Simulation summary

Crystal & System & Functional & Remark & Minimum nonbonded H(ads)···O(surf) distance [Å] & Largest adsorption-induced change in O-H bond length [Å] & Largest adsorption-induced change in C-O bond length [Å] & Largest adsorption-induced change in C-H bond length [Å] \\
\hline
MeOH adsorbed on α-cristobalite SiO2(101) with 4.9 OCH3 per nm² & coverage 0.61 per nm², intact & r2SCAN+rVV10 & distant slab atoms move, so it may depend on the cell's size & 2.31 & 0.006 & -0.005 & 0.003 \\